DFT results

Within r2SCAN with HSE06 band edges, the Pd3Pb/GaAs(001) interface (remark: this method failed its lab check) is found to have an electron injection barrier of 0.66 eV and a hole injection barrier of 0.57 eV.